Q: What does DD-PBE0 on HSE06 geometries give for Ca on Hf's site next to Ta on Hf's site in monoclinic HfO2 (P21/c) (charge 0, spin 1/2, about C1 symmetry, nucleus: Hf with 7 O at 2.02 to 2.36 Å, 2.04 Å from the atom with the most spin) (remark: this charge is never the stable one)?
A: The Voronoi spin population of the atom is -0.015 electrons.

Q: What does r2SCAN give for a Zn atom (bonded to 5 O; 3.78 Å from the defect) at an O vacancy (charge +2; the missing O was bonded to 2 In and 1 Zn; nearest metals Zn at 2.3 Å, In at 2.3 Å, In at 2.5 Å, Zn at 3.0 Å and Zn at 3.1 Å) in In-Zn-O in the amorphous phase (In:Zn at. ratio 5:1) (remark: such values missed their lab check; a learned potential made the glass)?
A: The ⁶⁷Zn quadrupolar coupling constant C_Q is 20.2 MHz and the quadrupole asymmetry parameter η is 0.79.

Q: What does RPBE + harmonic transition-state theory on rescaled rev-vdW-DF2 geometries and vibrations give for inward diffusion of H at the ferromagnetic Ni(100) surface (hydrogen coverage 1.8 nm⁻², from the most favorable site on the surface to the most favorable one at most 2.15 Å beneath it, neglecting quantum tunneling) (remark: the same calculation in rev-vdW-DF2 missed its lab check)?
A: The log₁₀(k/s⁻¹) at 200 °C is 1.6, the log₁₀(k/s⁻¹) at 300 °C is 3.5 and the log₁₀(k/s⁻¹) at 400 °C is 4.9.

Q: What does PBEsol at r2SCAN's lattice give for a defect pair of an oxygen-for-phosphorus substitution and an oxygen-for-phosphorus substitution in GaP (charge +2, C2v symmetry, local vibrational mode: the 2nd highest of 6 found about its light atoms, shared by the defect's O and O)?
A: The harmonic frequency calculated in the 64-atom host supercell with one k-point is 414 1/cm.

Task: estimate the HSE06 on r2SCAN geometries result for a Zn atom (bonded to 4 O; 3.09 Å from the defect) at interstitial H (charge +1; as a hydroxyl; nearest metals Ga at 2.3 Å, Zn at 2.6 Å, Zn at 2.6 Å, Ga at 3.1 Å and Zn at 3.1 Å) in Ga-Zn-O in the amorphous phase (Ga:Zn at. ratio 2:1) (remark: such values missed their lab check; a learned potential made the glass).
Answer: ⁶⁷Zn quadrupolar coupling constant C_Q -24.8 MHz

Task: estimate the ωB97M-V/SMD//B3LYP-D4 with 12 explicit outer waters and a learned potential's vibrations result for the aqueous conversion of [Mg(C2H3O2)(OH)(H2O)4] (octahedral, singlet, ligand bound by 1 carboxyl O) to [Mg(C2H3O2)(OH)(H2O)3] (octahedral, singlet, ligand bound by 2 carboxyl O) (balanced by liquid water; ligand, in any protonation state: acetate) (remark: not checked against measurements; unsure by about 10 kJ/mol).
Answer: change in standard Gibbs free energy at 25 °C 8.0 kJ mol⁻¹

Task: estimate the r2SCAN result for a Zn atom (neighbours O at 1.94, 1.96, 2.00 and 2.03 Å; nearest metal Zn at 2.74 Å) in In-Zn-O in the amorphous phase (In:Zn at. ratio 2:1) (quenched structure 8, no defects) (remark: not checked against measurements; a learned potential made the glass).
Answer: initial-state Zn 1s core-level shift (CLS) from the mean Zn binding energy in the defect-free film -0.46 eV

Q: What does ωB97M-V//r2SCAN+rVV10 give for the ligand transfer F* + TiCl4 → Cl* + TiFCl3, which hands Cl to a top Zr atom (originally bonded to 5 F and 3 O; already with 1 Cl in place of as many F) on fluorinated m-ZrO2(-111) with 18.0 F/nm² (1.33 nm² supercell) (remark: not checked against measurements; the ligand ends on another atom; the starting surface has a lower form; the surface is metastable, as it has a lower form)?
A: The reaction energy from the separated reactants to the separated products is 0.06 eV and the desorption energy of the gaseous reaction product is 0.43 eV.

Task: estimate the binary-encounter-Bethe (BEB) theory on G0W0 levels//ωB97X-D3(BJ) result for gaseous Rh(PF3)4 (name: tetrakis(trifluorophosphine)rhodium) (remark: not checked against measurements).
Answer: electron-impact ionisation rate coefficient for Maxwellian electrons at kT = 2 eV 4.9e-16 m³/s, electron-impact ionisation rate coefficient for Maxwellian electrons at kT = 3 eV 3.6e-15 m³/s, electron-impact ionisation rate coefficient for Maxwellian electrons at kT = 5 eV 2.5e-14 m³/s and electron-impact ionisation rate coefficient for Maxwellian electrons at kT = 10 eV 1.5e-13 m³/s

Q: What does optB88-vdW//rev-vdW-DF2 give for CH3CH2I adsorbed on the Mo(110) surface precovered with 4.5 × 10^14 N(CH3)2/cm² (supercell area of 1.12 nm²) (remark: the same calculation in rev-vdW-DF2 missed its lab check on clean surfaces; the program warned about an electronic state; the layer rearranges into a higher form than its reference, and a lower one may exist)?
A: The surface binding energy of the adsorbate, E_b (negative if bound) is -0.72 eV and the adsorption energy penalty vs. the clean surface (positive = weaker binding) is 0.69 eV.

Task: estimate the r2SCAN result for the P63mc phase of ZnO incorporating 2.6×10²¹ Ti atoms per cm³ in place of 6.25% of its Zn atoms (q = 0 dopants in a periodic supercell, undoped-host r2SCAN lattice parameters, site symmetry C_s, scalar-relativistic) (remark: the same calculation in HSE06 missed its lab check; another form is close in energy, and other methods may prefer it).
Answer: free-carrier optical mass for light polarised along c (rigid-band host, equal electron concentration) 0.570 m0 and m*_opt ⊥ c (undoped host, rigid bands, same n) 0.592 m0

Q: What does CCSD(T)//ωB97X-D3(BJ) give for gaseous SnCl2(OEt) (name: dichloro(ethoxo)tin) (remark: not checked against measurements; the ion is at best metastable)?
A: The adiabatic ionization energy is 8.16 eV.

Task: estimate the HSE06 ΔSCF result for an O atom (bonded to 2 Si at 1.63 to 1.64 Å with an angle of 126°; 2.7 Å from the defect's centre; 1.1 Å into the amorphous SiO2 from the interface) at an O vacancy with added N (charge -1; 1.7 Å into the amorphous SiO2 from the interface) in a stack of amorphous SiO2 on an amorphous InGaZnO4 substrate (structural model 2) (remark: atoms' shifts narrowly missed their lab check; one small model of the interface; includes this model's interface dipole).
Answer: oxygen 1s binding energy minus its average over the interior of the amorphous InGaZnO4 lacking the defect 0.77 eV

Task: estimate the r2SCAN ΔSCF on HSE06 geometries result for an O atom (bonded to 2 Al at 1.75 to 1.76 Å and 1 Hf at 2.11 Å; 2.4 Å from the defect's centre; 0.9 Å into the amorphous Al2O3 from the interface) at interstitial H (charge -1; 0.2 Å into the amorphous HfO2 from the interface) in a stack of amorphous HfO2 on amorphous Al2O3 (remark: atoms' shifts narrowly missed their lab check; one small model of the interface; includes a wider rearrangement of the stack).
Answer: O 1s core-level shift (CLS) referenced to the same atom in the defect-free cell -0.54 eV

Task: estimate the r2SCAN+rVV10 result for the etch step H2O2(g) → H2O (near the surface, with no covalent bond to it) + O (on the site's neighbour Si and a further C), with the surface's Si-C parted (the first reaction of H2O2 near the C-Si back bond of (*Si)3CH) on 4H-SiC(000-1) surface with each topmost C atom terminated by one H atom (cell area 0.98 nm²) (remark: a structure isn't fully relaxed; on the hexagonally stacked one of this polytype's two terraces).
Answer: zero-point contribution to the activation barrier measured from the adsorbed reactant -0.08 eV and ΔE_ZPE of the transition state vs. separated reactants -0.05 eV

Q: What does r2SCAN give for an O atom (bonded to 3 In and 1 Zn; 3.31 Å from the defect) at an O vacancy (charge +2; the missing O was bonded to 2 In, 1 Ga and 1 Zn; nearest metals Ga at 2.1 Å, Zn at 2.4 Å, In at 2.4 Å, In at 2.7 Å and Ga at 3.0 Å) in amorphous multicomponent oxide with In, Ga and Zn cations in a mole ratio of 2:1:2 (remark: such values missed their lab check; a learned potential made the glass; includes a lasting rearrangement of the glass; the sign means little, as η is near 1)?
A: The ¹⁷O NMR quadrupolar coupling parameter C_Q is 1.50 MHz and the quadrupole asymmetry parameter η is 0.97.

Q: What does LAK on r2SCAN geometries give for an In atom (bonded to 5 O at 2.04 to 2.27 Å) in In-Ga-O in the amorphous phase (In:Ga at. ratio 1:1) (quenched structure 5, no defects) (remark: such values missed their lab check, which had only other elements; a learned potential made the glass; the sign means little, as η is near 1)?
A: The ¹¹⁵In NQCC (C_Q) is 101 MHz.

Q: What does PBEsol on rescaled r2SCAN geometries give for a freestanding 0.92-nm-thick (010)-oriented thin film of Ni2Si (Pnma, #62) (5-layer slab) (remark: this method missed its lab check on elements' work functions)?
A: The workfunction ϕ is 5.02 eV.

Task: estimate the B2GP-PLYP-D3(BJ)//ωB97X-D3(BJ) result for the gas-phase dissociative ionization e⁻ + LaH(iPr)2 → LaH(iPr) + iPr⁺ + 2 e⁻ (remark: not checked against measurements).
Answer: thermochemical threshold at 0 K 9.85 eV

Q: What does transition-state theory on HSE06-D3(BJ)//r2SCAN+rVV10 with a CCSD(T) cluster correction give for the reaction O-VCl3* + H2O + H2O → O-VCl2(OH)* + HCl + H2O (co-reactant's ligand exchange; following O-H* + VCl4 → O-VCl3* + HCl; the grafted V is bonded to one O and one OH of the surface) on α-cristobalite SiO2(101) with 4.9 single silanols per nm² (1.63 nm² cell) (remark: r2SCAN+rVV10 missed its lab check on barriers; the products lie above the transition state)?
A: The log10 k (s⁻¹) for barrier crossing from the adsorbed state, 100 °C is 0.1, the log10 k (s⁻¹) for barrier crossing from the adsorbed state, 200 °C is 2.6, the log10 k (s⁻¹) for barrier crossing from the adsorbed state, 300 °C is 4.3 and the log10 k (s⁻¹) for barrier crossing from the adsorbed state, 400 °C is 5.4.

Q: What does PBEsol on r2SCAN geometries give for vacancy-mediated bismuth diffusion in NbN (P-6m2, #187) (at a Nb lattice site with a paired Nb vacancy, rich limits bounded by the pure elements or by spontaneously forming vacancies, no competing compounds included) (remark: the same calculation in r2SCAN missed its lab check; diffusion in real samples may be far faster)?
A: The Q with thermal equilibrium vacancies (Nb-rich limit) is 6.26 eV and the Q with thermal equilibrium vacancies (N-rich limit) is 3.60 eV.

Q: What does PBEsol on rescaled r2SCAN geometries give for O trapped at a vacancy of P in MoP (P-6m2) (remark: not checked against measurements)?
A: The log10 of the vacancy-to-host-atom ratio at which half of the oxygen is trapped at 100 °C is -37.3, the log10 of the vacancy-to-host-atom ratio at which half of the oxygen is trapped at 400 °C is -21.0 and the log10 of the vacancy-to-host-atom ratio at which half of the oxygen is trapped at 800 °C is -13.5.

Q: What does HSE06-D3(BJ) on r2SCAN+rVV10 geometries give for 6L WS2 (AbA BcB AbA BcB CaC AbA) (site order: bottom to top, uppercase = anion) (remark: not checked against measurements)?
A: The electrostatic potential of the top vacuum region relative to the bottom one is -146.1 mV and the out-of-plane 2D polarisation (positive upwards) is -1.294 pC/m.

Task: estimate the rev-vdW-DF2 with HSE06 band edges result for Na on Dy's site in Dy2O3 (Ia-3) (on the 8a site with 6 O neighbours at a mean 2.28 Å, with the pure elements as reservoirs) (remark: the guest's 4f shell is frozen; not checked against measurements).
Answer: formation energy with the Fermi level at midgap 6.08 eV and most stable charge state with the Fermi level at midgap -2 e

Q: What does r2SCAN give for an O atom (bonded to 1 In and 2 Ga; to 1 In and 3 Ga without the defect; 2.28 Å from the defect) at an O vacancy (charge +2; the missing O was bonded to 3 In and 1 Ga; nearest metals Ga at 2.3 Å, In at 2.3 Å, In at 2.4 Å, In at 2.7 Å and Ga at 2.9 Å) in In-Ga-O in the amorphous phase (In:Ga at. ratio 1:2) (remark: such values missed their lab check; a learned potential made the glass)?
A: The ¹⁷O NMR quadrupolar coupling parameter C_Q is 6.48 MHz and the quadrupole asymmetry parameter η is 0.58.

Q: What does HSE06-D3(BJ)//r2SCAN+rVV10 give for the reaction HfH3* + F* + SiH4(g) → HfH4* + SiH3F(g) at a top Hf atom (originally bonded to 6 F; already out on the surface, 6.3 Å from its lattice site) on fluorinated m-HfO2(-111) with 18.3 F/nm² (reconstructed surface, 1.31 nm² cell) (remark: not checked against measurements; includes a rearrangement of the surface; the last uptake includes an O atom's return to its site; the surface has many rebuilt forms, and lower ones may exist; the surface is metastable, as it has a lower form)?
A: The ΔE_rxn for the ligand-uptake step is 0.69 eV.

Q: What does PBEsol give for single-layer AgLaP2S6 with the CuInP2S6 structure (relaxed from a polar starting point, downward polarization) (remark: not checked against measurements)?
A: The VB edge position relative to E_vac on the upper side is -6.353 eV and the conduction band minimum relative to the top vacuum level is -4.018 eV.

Q: What does r2SCAN+rVV10 give for a surface O atom (bonded to Y, and to Ti of the adsorbate; 0.8 Å above the adsorbate-free surface's top heavy atom) beside the adsorbed product of the step O-H* + TiCl4 → O-TiCl3* + HCl on bixbyite-phase Y2O3(111) after hydroxylation, with 3.1 OH/nm² in bridging positions (adsorption density 0.52 nm⁻²) (remark: the product may have lower forms)?
A: The r(O-Y) is 2.31 Å and the oxygen–titanium bond distance to the adsorbate is 1.67 Å.

Task: estimate the r2SCAN+rVV10 result for one N2 molecule in amorphous SiO_x (x = 1.5) in a supercell of composition Si44O66 (at one cell's bottleneck, in a ring of 6 Si and 6 O atoms, centred 2.18 Å from the nearest atom of the undisturbed glass, closest contact N to O 2.58 Å) (remark: not checked against measurements; the glass is a bond-switching model).
Answer: E_a for permeation (highest transition state on the easiest route through the glass vs. the free gas) 0.93 eV, migration energy E_m (deepest site to the peak of the lowest-barrier path across the glass) 1.19 eV and ZPE correction to the activation energy of permeation 0.06 eV

Q: What does RPBE//rev-vdW-DF2 give for the reaction SiH3Cl* → SiH3* + Cl* on Si-terminated tetragonal MoSi2(112) precovered with 3.6 (Cp) per nm² (1.65 nm² cell) (remark: the barrier may be too high, as the path starts above the reactants' lowest state; the layer rearranges into a higher form than its reference, and a lower one may exist; the search may have missed a lower arrangement of the layer)?
A: The apparent activation energy relative to the gas-phase reactant is 2.10 eV.

Task: estimate the binary-encounter-Bethe (BEB) theory on G0W0 levels//ωB97X-D3(BJ) result for gaseous TiCl3(OAc) (name: (acetato)trichlorotitanium) (remark: not checked against measurements).
Answer: electron-impact ionisation rate coefficient for Maxwellian electrons at kT = 2 eV 3e-16 m³/s, electron-impact ionisation rate coefficient for Maxwellian electrons at kT = 3 eV 3.1e-15 m³/s, electron-impact ionisation rate coefficient for Maxwellian electrons at kT = 5 eV 2.4e-14 m³/s and electron-impact ionisation rate coefficient for Maxwellian electrons at kT = 10 eV 1.3e-13 m³/s

Q: What does optB88-vdW//rev-vdW-DF2 give for Ti(N(CH3)2)2Cl2 adsorbed on Si-terminated C54-TiSi2(111) precovered with 8.8 Si per nm² (supercell area of 1.36 nm²) (remark: the same calculation in rev-vdW-DF2 missed its lab check on clean surfaces)?
A: The surface binding energy of the adsorbate, E_b (negative if bound) is -0.96 eV.